Compound & Case & Theory & Remark & Result \\
\hline
amorphous In-Ga oxide (In:Ga = 1:2) & O atom (bonded to 2 In and 1 Ga at 1.80 to 2.16 Å), defect-free, quenched sample 4 & r2SCAN with semicore states & such values missed their lab check; a learned potential made the glass & ¹⁷O quadrupole coupling C_Q (eQV_zz/h) 4.30 MHz \\
amorphous In-Zn-O with In:Zn = 2:1 & O atom (bonded to 4 In; 2.59 Å from the defect) at an O vacancy with one H 4.4 Å away (charge -1; as H on metal; the missing O was bonded to 2 In and 2 Zn; the metals nearest to the vacant site are In at 1.8 Å, In at 2.0 Å, Zn at 2.2 Å, Zn at 3.2 Å and In at 3.5 Å) & DFT (r2SCAN) & such values missed their lab check; a learned potential made the glass; the structure isn't a minimum in HSE06; it may ionize in a larger cell; metals trap two of the electrons, and in HSE06 such forms are almost never as stable as charge +1 & ¹⁷O quadrupole coupling C_Q (eQV_zz/h) -1.31 MHz; EFG tensor asymmetry 0.75 \\
amorphous multicomponent oxide with In, Ga and Zn cations in a mole ratio of 1:4:1 & O atom (bonded to 2 Ga and 1 Zn at 1.80 to 2.14 Å), pristine structure from quench run 6 & r2SCAN with semicore states & such values missed their lab check; a learned potential made the glass & ¹⁷O quadrupole coupling C_Q (eQV_zz/h) -4.74 MHz \\
amorphous In-Ga-O with In:Ga = 2:1 & O atom (bonded to 3 In and 1 Ga; 3.13 Å from the defect) at an O vacancy holding one H (charge +1; as H on metal; the missing O was bonded to 1 In and 2 Ga; nearest metals Ga at 1.9 Å, Ga at 2.5 Å, In at 2.6 Å, In at 2.9 Å and Ga at 3.6 Å) & LAK on r2SCAN geometries & such values missed their lab check; a learned potential made the glass & ¹⁷O quadrupole coupling C_Q (eQV_zz/h) -1.73 MHz \\
amorphous In-Ga-O with In:Ga = 1:1 & O atom (bonded to 2 In and 1 Ga; 3.91 Å from the defect) at interstitial H (charge -1; as a hydroxyl; nearest metals In at 2.4 Å, Ga at 2.6 Å, In at 2.8 Å, Ga at 3.1 Å and Ga at 3.3 Å) & DFT (r2SCAN) & such values missed their lab check; a learned potential made the glass; metals trap two of the electrons, and in HSE06 such forms are almost never as stable as charge +1 & ¹⁷O quadrupole coupling C_Q (eQV_zz/h) 5.65 MHz; EFG tensor asymmetry 0.34 \\
amorphous multicomponent oxide with In, Ga and Zn cations in a mole ratio of 2:3:1 & O atom (bonded to 1 In and 2 Ga; 2.59 Å from the defect) at interstitial H (charge -1; as H on metal; nearest metals In at 1.7 Å, In at 3.0 Å, Ga at 3.1 Å, Ga at 3.3 Å and Ga at 3.6 Å) & HSE06 on r2SCAN geometries & such values missed their lab check; a learned potential made the glass; usually not the lowest form at this charge & ¹⁷O quadrupole coupling C_Q (eQV_zz/h) 5.98 MHz \\
amorphous Ga-Zn-O with Ga:Zn = 1:2 & O atom (bonded to 4 Zn; 3.38 Å from the defect) at an O vacancy holding one H (charge -1; as H on metal; the missing O was bonded to 4 Zn; nearest metals Zn at 1.8 Å, Zn at 1.8 Å, Zn at 2.0 Å, Zn at 2.2 Å and Ga at 3.1 Å) & HSE06 on r2SCAN geometries & such values missed their lab check; a learned potential made the glass; it may ionize in a larger cell; metals trap two of the electrons, and in HSE06 such forms are almost never as stable as charge +1 & ¹⁷O quadrupole coupling C_Q (eQV_zz/h) -3.37 MHz \\
amorphous Ga-Zn-O with Ga:Zn = 2:1 & O atom (bonded to 2 Ga and 1 Zn; 2.74 Å from the defect) at an O vacancy with one H 3.5 Å away (charge -1; as H on metal; the missing O was bonded to 2 Ga and 1 Zn; the metals nearest to the vacant site are Ga at 1.3 Å, Ga at 1.8 Å, Zn at 2.1 Å, Ga at 3.2 Å and Ga at 3.5 Å) & DFT (r2SCAN) & such values missed their lab check; a learned potential made the glass; metals trap two of the electrons & ¹⁷O quadrupole coupling C_Q (eQV_zz/h) -3.20 MHz; EFG tensor asymmetry 0.77 \\
amorphous multicomponent oxide with In, Ga and Zn cations in a mole ratio of 3:1:1 & O atom (bonded to 2 In and 1 Ga at 1.83 to 2.20 Å), pristine structure from quench run 7 & r2SCAN with semicore states & such values missed their lab check; a learned potential made the glass & ¹⁷O quadrupole coupling C_Q (eQV_zz/h) 5.34 MHz \\
amorphous In-Ga-Zn oxide (In:Ga:Zn = 3:2:1) & O atom (bonded to 2 In, 1 Ga and 1 Zn at 1.96 to 2.34 Å), defect-free, quenched sample 6 & r2SCAN with semicore states & such values missed their lab check; a learned potential made the glass; the sign means little, as η is near 1 & ¹⁷O quadrupole coupling C_Q (eQV_zz/h) 2.48 MHz \\
amorphous In-Ga oxide (In:Ga = 1:5) & O atom (bonded to 3 Ga; 3.69 Å from the defect) at an O vacancy (charge +2; the missing O was bonded to 3 Ga; nearest metals Ga at 1.9 Å, Ga at 1.9 Å, Ga at 2.0 Å, Ga at 3.5 Å and Ga at 3.6 Å) & HSE06 on r2SCAN geometries & such values missed their lab check; a learned potential made the glass & ¹⁷O quadrupole coupling C_Q (eQV_zz/h) 4.90 MHz \\
amorphous multicomponent oxide with In, Ga and Zn cations in a mole ratio of 2:1:3 & O atom (bonded to 2 In and 2 Zn; to 1 In and 2 Zn without the defect; 2.99 Å from the defect) at an O vacancy (charge 0; the missing O was bonded to 1 In and 3 Zn; nearest metals In at 1.4 Å, Zn at 1.9 Å, Zn at 2.0 Å, Zn at 2.2 Å and Zn at 3.2 Å) & LAK on r2SCAN geometries & such values missed their lab check; a learned potential made the glass & ¹⁷O quadrupole coupling C_Q (eQV_zz/h) 4.15 MHz \\
amorphous multicomponent oxide with In, Ga and Zn cations in a mole ratio of 3:1:2 & O atom (bonded to 3 In and 1 Ga; 3.52 Å from the defect) at an O vacancy holding one H (charge -1; as H on metal; the missing O was bonded to 1 In, 1 Ga and 2 Zn; nearest metals Ga at 2.0 Å, Zn at 2.1 Å, Zn at 2.1 Å, In at 2.5 Å and Ga at 3.3 Å) & HSE06 on r2SCAN geometries & such values missed their lab check; a learned potential made the glass; it may ionize in a larger cell; metals trap two of the electrons, and in HSE06 such forms are almost never as stable as charge +1 & ¹⁷O quadrupole coupling C_Q (eQV_zz/h) -1.45 MHz \\
amorphous form of Ga$_{2}$O$_{3}$ & O atom (bonded to 3 Ga at 1.84 to 2.00 Å) (the 2nd highest in coupling of 3 such), pristine structure from quench run 6 & r2SCAN with semicore states & such values missed their lab check; a learned potential made the glass & ¹⁷O quadrupole coupling C_Q (eQV_zz/h) 5.90 MHz \\
amorphous Ga-Zn-O with Ga:Zn = 5:1 & O atom (bonded to 3 Ga and 1 Zn; 2.51 Å from the defect) at interstitial H (charge -1; as H on metal; nearest metals Ga at 1.6 Å, Zn at 2.2 Å, Zn at 2.8 Å, Ga at 2.9 Å and Ga at 3.0 Å) & HSE06 on r2SCAN geometries & such values missed their lab check; a learned potential made the glass; usually not the lowest form at this charge & ¹⁷O quadrupole coupling C_Q (eQV_zz/h) 2.15 MHz \\
amorphous In-Zn-O with In:Zn = 1:3 & O atom (bonded to 1 In and 3 Zn; 3.35 Å from the defect) at interstitial H (charge +1; as a hydroxyl; nearest metals Zn at 2.4 Å, In at 2.5 Å, Zn at 2.5 Å, In at 2.6 Å and Zn at 3.0 Å) & DFT (r2SCAN) & such values missed their lab check; a learned potential made the glass & ¹⁷O quadrupole coupling C_Q (eQV_zz/h) 0.98 MHz; EFG tensor asymmetry 0.60 \\
amorphous multicomponent oxide with In, Ga and Zn cations in a mole ratio of 1:2:1 & O atom (bonded to 4 In and 1 Ga at 2.10 to 2.61 Å), pristine structure from quench run 7 & LAK on r2SCAN geometries & such values missed their lab check; a learned potential made the glass & ¹⁷O quadrupole coupling C_Q (eQV_zz/h) 1.96 MHz \\
amorphous In-Ga-O with In:Ga = 3:1 & O atom (bonded to 2 In and 1 Ga at 1.81 to 2.14 Å), pristine structure from quench run 7 & r2SCAN with semicore states & such values missed their lab check; a learned potential made the glass & ¹⁷O quadrupole coupling C_Q (eQV_zz/h) 4.51 MHz \\
amorphous form of InGaZnO$_{4}$ & O atom (bonded to 2 In and 1 Zn; 3.57 Å from the defect) at interstitial H (charge +1; as a hydroxyl; nearest metals In at 2.5 Å, Zn at 2.5 Å, Zn at 2.5 Å, Ga at 2.8 Å and Zn at 3.1 Å) & LAK on r2SCAN geometries & such values missed their lab check; a learned potential made the glass & ¹⁷O quadrupole coupling C_Q (eQV_zz/h) 4.06 MHz \\
amorphous multicomponent oxide with In, Ga and Zn cations in a mole ratio of 4:1:1 & O atom (bonded to 3 In and 1 Zn; 2.86 Å from the defect) at an O vacancy (charge 0; the missing O was bonded to 4 In; nearest metals In at 1.9 Å, In at 2.2 Å, In at 2.3 Å, In at 2.7 Å and In at 3.9 Å) & LAK on r2SCAN geometries & such values missed their lab check; a learned potential made the glass & ¹⁷O quadrupole coupling C_Q (eQV_zz/h) 2.57 MHz \\
amorphous multicomponent oxide with In, Ga and Zn cations in a mole ratio of 10:1:1 & O atom (bonded to 3 In; 1.79 Å from the defect) at interstitial H (charge +1; as a hydroxyl; nearest metals In at 2.4 Å, In at 2.6 Å, In at 2.7 Å, In at 2.8 Å and In at 3.1 Å) & HSE06 on r2SCAN geometries & such values missed their lab check; a learned potential made the glass & ¹⁷O quadrupole coupling C_Q (eQV_zz/h) 3.99 MHz \\
amorphous Ga-Zn-O with Ga:Zn = 1:5 & O atom (bonded to 4 Zn; 2.83 Å from the defect) at interstitial H (charge -1; as H on metal; nearest metals Zn at 1.6 Å, Zn at 1.8 Å, Zn at 3.0 Å, Zn at 3.0 Å and Zn at 3.2 Å) & HSE06 on r2SCAN geometries & such values missed their lab check; a learned potential made the glass; usually not the lowest form at this charge & ¹⁷O quadrupole coupling C_Q (eQV_zz/h) -2.12 MHz \\
amorphous In-Zn-O with In:Zn = 5:1 & O atom (bonded to 3 In and 1 Zn; 3.82 Å from the defect) at two interstitial H from a split H2 (charge 0; as one H on metal and a hydroxyl; the metals nearest to either H are In at 1.8 Å, Zn at 2.3 Å, Zn at 2.4 Å, In at 2.8 Å and In at 2.8 Å) & DFT (r2SCAN) & such values missed their lab check; a learned potential made the glass & ¹⁷O quadrupole coupling C_Q (eQV_zz/h) -2.75 MHz; EFG tensor asymmetry 0.71 \\
amorphous In-Zn-O with In:Zn = 1:2 & O atom (bonded to 1 In and 3 Zn at 1.96 to 2.13 Å), pristine structure from quench run 6 & r2SCAN with semicore states & such values missed their lab check; a learned potential made the glass & ¹⁷O quadrupole coupling C_Q (eQV_zz/h) 3.50 MHz \\
amorphous In-Ga-Zn oxide (In:Ga:Zn = 1:3:6) & O atom (bonded to 1 In, 1 Ga and 1 Zn; 2.93 Å from the defect) at an O vacancy holding one H (charge +1; as H on metal; the missing O was bonded to 2 Ga and 1 Zn; nearest metals Ga at 1.8 Å, Ga at 1.8 Å, Zn at 2.6 Å, Zn at 3.2 Å and Ga at 3.4 Å) & DFT (r2SCAN) & such values missed their lab check; a learned potential made the glass & ¹⁷O quadrupole coupling C_Q (eQV_zz/h) 4.71 MHz; EFG tensor asymmetry 0.38 \\
amorphous multicomponent oxide with In, Ga and Zn cations in a mole ratio of 1:3:2 & O atom (bonded to 2 Ga and 1 Zn at 1.80 to 1.98 Å), pristine structure from quench run 6 & r2SCAN with semicore states & such values missed their lab check; a learned potential made the glass & ¹⁷O quadrupole coupling C_Q (eQV_zz/h) 3.92 MHz \\
amorphous multicomponent oxide with In, Ga and Zn cations in a mole ratio of 5:1:3 & O atom (bonded to 1 In, 1 Ga and 1 Zn; 2.80 Å from the defect) at interstitial H (charge -1; as H on metal; nearest metals In at 1.8 Å, In at 1.9 Å, Zn at 2.8 Å, Ga at 2.9 Å and Zn at 3.2 Å) & DFT (r2SCAN) & such values missed their lab check; a learned potential made the glass; usually not the lowest form at this charge & ¹⁷O quadrupole coupling C_Q (eQV_zz/h) 4.13 MHz; EFG tensor asymmetry 0.35 \\
amorphous multicomponent oxide with In, Ga and Zn cations in a mole ratio of 5:1:6 & O atom (bonded to 3 In and 1 Zn; 3.25 Å from the defect) at an O vacancy with one H 2.7 Å away (charge -1; as H on metal; the missing O was bonded to 2 In and 2 Zn; the metals nearest to the vacant site are In at 1.7 Å, Zn at 1.9 Å, In at 2.0 Å, Zn at 2.7 Å and Ga at 3.6 Å) & HSE06 on r2SCAN geometries & such values missed their lab check; a learned potential made the glass; it may ionize in a larger cell; metals trap two of the electrons, and in HSE06 such forms are almost never as stable as charge +1 & ¹⁷O quadrupole coupling C_Q (eQV_zz/h) -1.68 MHz \\